At the RPBE on r2SCAN geometries level, one impact of a neutral 15 eV He atom on bare (100) face of W (incident along the normal, on a line that passes 0.77 Å from W at the top and 1.23 Å from W 1.5 Å below the top, slab at 0 K, at the moment of the greatest force on the projectile) (remark: not checked against measurements; one trajectory, not a mean) shows a potential energy relative to the slab at rest and the projectile at infinity of 10.11 eV.
According to r2SCAN+rVV10 on r2SCAN geometries, one impact of a neutral 25 eV Ar atom on Si(100)-(2×1), with one Br on each dimer atom (incident along the normal, on a line that passes 0.53 Å from Si 2.5 Å below the top and 1.39 Å from Si 3.8 Å below the top, slab at 0 K, at the moment of the greatest force on the projectile) (remark: not checked against measurements; one trajectory, not a mean) has a potential energy relative to the slab at rest and the projectile at infinity of 12.83 eV.